[Ce(C6H5O7)(H2O)5]+ in water, dodecahedral, singlet, ligand bound by 1 alcohol O and 2 carboxyl O, protonated at carboxyl O; ligand, in any protonation state: citrate
functional: B3LYP-D4/C-PCM with 12 explicit outer waters
mean bond length from Ce to the ligand's alcohol O: 2.116 Å
mean bond length from Ce to the ligand's carboxyl O: 2.376 Å
mean bond length from Ce to water: 2.484 Å
number of hydrogen bonds donated to the outer waters: 9
number of hydrogen bonds accepted from the outer waters: 5